{"formula": "clean (111) facet of Cu", "case": "reaction SiMe2(NMe2)2 → C6H17N2Si* + H* (by C-H scission; SiMe2(NMe2)2 = bis(dimethylamino)dimethylsilane), 0.88 nm² cell", "xc": "r2SCAN+rVV10", "C-H distance at the transition state (a bond that the reaction breaks) [Å]": 1.96, "lower bound on the transition state's imaginary frequency [cm-1]": 81, "zero-point correction to the transition-state energy (relative to the separated reactants) [eV]": -0.17}
{"formula": "Ru(0001) surface with a full monolayer of hydrogen adsorbed at fcc sites", "case": "reaction Ru(EtCp)2 → C14H17Ru* + H* (by C-H scission; Ru(EtCp)2 = bis(ethylcyclopentadienyl)ruthenium), 1.01 nm² cell", "xc": "r2SCAN+rVV10", "C-H distance at the transition state (a bond that the reaction breaks) [Å]": 1.84, "lower bound on the transition state's imaginary frequency [cm-1]": 620, "zero-point correction to the transition-state energy (relative to the separated reactants) [eV]": -0.16}